DFT results

RPBE//rev-vdW-DF2 gives the surface reaction CH3CH* → CH2CH* + H* on aluminum-terminated D023-ZrAl3(110) (remark: not checked against measurements) a reaction energy (each species adsorbed separately) of 0.55 eV.
optB88-vdW//rev-vdW-DF2 predicts that the reaction SiH3CH3* → CH3* + SiH3* on Co/Si-terminated CoSi(100) precovered with 6.8 CH3 per nm² (periodic surface cell of 1.17 square nanometres) (remark: not checked against measurements; the layer rearranges into a higher form than its reference, and a lower one may exist) has a reaction energy (each species adsorbed separately) of 0.56 eV.
optB88-vdW//rev-vdW-DF2 predicts that the reaction CH3C(CH2)N* → CH3CN* + CH2* on Si-terminated CoSi2(111) precovered with 2.7 Co per nm² (1.12 nm² cell) (remark: not checked against measurements) has a reaction energy (each species adsorbed separately) of 0.62 eV.
r2SCAN on r2SCAN+rVV10 geometries gives the reaction Si-Si + HBr → Si-Br + H-Si of one molecule with one Si-Si bond in hydrogenated amorphous silicon, with 10% H (modelled as H12Si108) (at one 2.43 Å bond picked for a low product, with the attacked Si bonded to 4 Si, and the leaving Si to 4 Si at angles of 62°, 91° and 119° to the bond) (remark: the same calculation in r2SCAN+rVV10 missed its lab check on reaction energies; a learned potential made the glass; some cells of the glass have a lower form; the molecule falls apart with no barrier) a reaction energy (from the free gas and the empty glass, negative if favourable) of -1.28 eV.
rev-vdW-DF2//r2SCAN+rVV10 gives the etch step (*Si)2(*SiH)SiH + F2(g) → (*Si)(*SiH)SiHF + *SiF (F2 breaking the Si-Si back bond; doped with As; As in place of a subsurface Si, two bonds from the site) on H/Si(100)-(2×1) with H-Si-Si-H dimers (lateral cell size: 1.18 nm²) (remark: not checked against measurements; a state is metallic, and so sensitive to the k-mesh) a reaction energy (from the separated reactants to the product, at the best site found) of -6.56 eV.
rev-vdW-DF2//r2SCAN+rVV10 gives the etch step *RuO + *F → RuOF(g) (the Ru is an adatom, and takes F from the terrace) on F-covered Ru(10-10) (1.1 F atoms per nm² on the terrace) (in-plane supercell area: 0.92 nm2) (remark: not checked against measurements; its electronic state is in doubt; r2SCAN+rVV10's magnetism here may be an artefact) a reaction energy (to the adsorbed product in its lowest form found) of -0.36 eV.
r2SCAN+rVV10//rev-vdW-DF2 gives CH2NH2_ads → CHNH2_ads + H_ads on silicon-terminated Mo5Si3(110) (remark: not checked against measurements) a reaction energy (each species adsorbed separately) of -0.17 eV.
rev-vdW-DF2 gives the bond-breaking step CH3OH* → CH3O* + hydrogen adatom on rhodium (111) with a preadsorbed PF3 density of 3.0 nm⁻² (periodic surface cell of 1.01 square nanometres) (remark: not checked against measurements) a reaction energy (each species adsorbed separately) of -0.11 eV.
r2SCAN+rVV10 predicts that the reaction O-H* + Co(iPr-amd)2 → O-Co(iPr-amd)* + HiPr-amd (first ligand exchange; iPr-amd = N,N'-diisopropylacetamidinato) on (0001)-oriented α-Al2O3 with a hydroxylated surface, 15.3 bridge-bonded OH per nm² (1.37 nm² simulation cell) (remark: not checked against measurements) has a reaction energy (from the separated reactants to the separated products) of -0.07 eV, a reaction energy (from the separated reactants to the separated products, at the best site found) of -0.61 eV, a reaction energy (from the separated reactants to the adsorbed products, before desorption) of -1.15 eV and a desorption energy of the gaseous product of 1.08 eV.
r2SCAN+rVV10 predicts that the reaction GeH4(g) + H* → GeH3* + H2(g) (exchange with a surface group; the molecule's Ge atom gives one of its own H atoms to the leaving group, and takes the surface's) at a surface Sn atom next to Ge on Ge(001) surface with a 2×1 surface unit cell and H termination (2.56 nm² simulation cell) (remark: not checked against measurements; the path's product lies well above the lowest) has a reaction energy (from the separated reactants to the separated products) of 0.55 eV, a reaction energy (from the separated reactants to the adsorbed products, before desorption) of 0.50 eV and a desorption energy of the gaseous product of 0.05 eV.
PBE0-D3(BJ) on r2SCAN+rVV10 geometries predicts that the reaction Si-Si + H2S → Si-SH + H-Si of one molecule with one Si-Si bond in hydrogenated amorphous silicon carbide (a-SiC:H, 42 at.% H, Si40C44H60 cell) (one typical site, d(Si–Si) = 2.31 Å, attacked Si coordination 1 H + 2 C + 1 Si, leaving Si coordination 2 C + 2 Si, angles to the bond at the leaving atom 103°, 113°, 114°) (remark: the same calculation in r2SCAN+rVV10 missed its lab check on reaction energies; the glass is a bond-switching model) has a reaction energy (from the free gas and the empty glass, negative if favourable) of 0.85 eV.
HSE06-D3(BJ)//r2SCAN+rVV10 predicts that the ligand transfer F* + AlCl(CH3)2 → Cl* + AlF(CH3)2, which hands Cl to a top Zn atom (originally bonded to 5 F; already with 1 Cl in place of as many F) on ZnF2(110) (in-plane supercell area: 1.65 nm2) (remark: not checked against measurements; other bonds change too) has a reaction energy (from the separated reactants to the adsorbed products, before desorption) of -1.68 eV.
RPBE//rev-vdW-DF2 gives the reaction NH* → H* + N* on Al/Co-terminated CoAl(110) precovered with 6.6 Al(CH3) per nm² (periodic surface cell of 0.91 square nanometres) (remark: not checked against measurements; an adsorbed state may be short-lived) a reaction energy (each species adsorbed separately) of 0.46 eV.
RPBE//rev-vdW-DF2 gives the reaction Ni(EtCp)2* → Ni(cyclo[C(CHCH3)CHCHCHCH])(EtCp)* + H* on Ni/Si-terminated NiSi(010) (axes b < a < c) (remark: this method puts whole depositions too far uphill; an adsorbate's ring lies on the surface, and has nearly left its metal; may include a sideways shift of the top layer, which this method favours) a reaction energy (each species adsorbed separately) of -0.14 eV.
rev-vdW-DF2 predicts that CH3CH(CH2)NCHCHNCH(CH3)CH3_ads → CH3CH(CH3)NCHCHNC(CH2)CH3_ads + H_ads on aluminum-terminated NiAl(100) (remark: not checked against measurements) has a reaction energy (each species adsorbed separately) of 0.02 eV.
HSE06-D3(BJ)//r2SCAN+rVV10 gives the reaction CH3* + H* → CH4(g) (recombinative desorption) at two bonded surface atoms (Ga-CH3 and P-H) on otherwise clean GaAs(110) (1.35 nm² cell) (remark: not checked against measurements) a reaction energy (to the separated products) of 0.25 eV, a reaction energy (to the adsorbed products, before desorption) of 0.02 eV and a desorption energy of the gaseous product of 0.23 eV.
RPBE//rev-vdW-DF2 gives the reaction N2O* → NO* + N* on Ir(111) precovered with 9.7 O per nm² (1.03 nm² cell) (remark: not checked against measurements; the layer rearranges into a higher form than its reference, and a lower one may exist; the search may have missed a lower arrangement of the layer) a reaction energy (each species adsorbed separately) of 1.13 eV.
r2SCAN+rVV10 predicts that the etch step XeF2(g) → 2 F (each on 1 Ga) + Xe (near the surface, with no covalent bond to it) (XeF2 breaking its Xe-F bond) on bare (110) surface of GaSb (lateral cell size: 1.58 nm²) (remark: not checked against measurements) has a reaction energy (from the separated reactants to the product) of -5.12 eV.
HSE06-D3(BJ)//r2SCAN+rVV10 predicts that the reaction 2 N (adatoms) → N2(g) (desorption of a group V dimer) at two adatoms in neighbouring hollows (bare N and bare N) on clean GaN(0001) with N adatoms, strained by −1.5% in its plane (not counting the cost of moving one adatom there from the 2×2 pattern, 1.02 nm² cell) (remark: not checked against measurements) has a reaction energy (to the separated products) of 0.19 eV.
r2SCAN+rVV10//rev-vdW-DF2 predicts that the conversion of surface-bound Si2H6 to surface-bound SiH3SiH2 and one H adatom on Mo(110) with acac preadsorbed at an areal density of 2.3 nm⁻² (1.75 nm² cell, acac: acetylacetonate) (remark: not checked against measurements; it may split as it lands; an adsorbed state may be short-lived; the layer has a lower arrangement that the search missed) has a reaction energy (each species adsorbed separately) of -1.47 eV.
HSE06-D3(BJ)//r2SCAN+rVV10 gives the reaction O-Zr(NMe2)3* + N2H4 → O-Zr(NMe2)2(NHNH2)* + HNMe2 (co-reactant's ligand exchange; following O-H* + Zr(NMe2)4 → O-Zr(NMe2)3* + HNMe2; the grafted Zr is bonded to one O and one OH of the surface) on OH-terminated α-cristobalite SiO2(101) with 4.9 OH nm⁻² as single silanols (computational cell spanning 1.63 nm^2) (remark: not checked against measurements; other bonds change too; the starting surface has a lower form) a reaction energy (from the separated reactants to the separated products) of -0.34 eV, a reaction energy (from the separated reactants to the adsorbed products, before desorption) of -0.94 eV and a desorption energy of the gaseous product of 0.61 eV.
rev-vdW-DF2 on r2SCAN+rVV10 geometries predicts that the reaction In-O + HBr → In-Br + H-O of one molecule with one In-O bond in amorphous In2O3 (at one 2.23 Å bond picked as typical, with the attacked In bonded to 6 O, and the leaving O to 4 In at angles of 101°, 103° and 114° to the bond) (remark: the same calculation in r2SCAN+rVV10 missed its lab check on reaction energies; a learned potential made the glass; other bonds change too; the search is unsure in glasses with a metal; the molecule falls apart with no barrier; the attacked bond doesn't fully break; the gap nearly closes, so one determinant may be unreliable) has a reaction energy (from the free gas and the empty glass, negative if favourable) of 1.95 eV.
rev-vdW-DF2 gives bond cleavage in adsorbed SiCl2I yielding SiClI* + Cl* on the Mo/Si termination of tetragonal MoSi2(110) (remark: not checked against measurements) a reaction energy (each species adsorbed separately) of -0.22 eV.
r2SCAN+rVV10 predicts that the reaction Ge-S + HBr → Ge-Br + H-S of one molecule with one Ge-S bond in GeS2 in non-crystalline form (a single typical 2.27 Å bond between the attacked Ge (bound to 4 S) and the leaving S (bound to 2 Ge, bond angle 82°)) (remark: this method missed its lab check on reaction energies; a learned potential made the glass) has a reaction energy (from the free gas and the empty glass, negative if favourable) of -0.19 eV.